First-principles data

Crystal, Symmetry, Case, Method, Remark, Transition level above valence band (0/-1) [eV], Transition level below conduction band (0/-1) [eV]
In(SeO3)(OH), P-1, "Zn on In's site, site 2i at 0.31 0.69 0.49", r2SCAN with HSE06 band edges, further charges may be stable, 1.63, 3.54